Computed values

gaseous CoH(OSiF(OSiH3)2)Cp(CO) by ωB97X-D3(BJ) (remark: a species has a lower, rearranged form) → total dipole moment 6.07 D
Y-doped wurtzite Al0.83Sc0.17N with Y on 4.17% of cation sites, fully relaxed Al38Sc8Y2N48 supercell, one special quasi-random structure by r²SCAN+rVV10 → average AIM (Bader) charge of Al 2.49 e, average AIM (Bader) charge of Y 1.96 e, average AIM (Bader) charge of Sc 1.88 e, average AIM (Bader) charge of N -2.37 e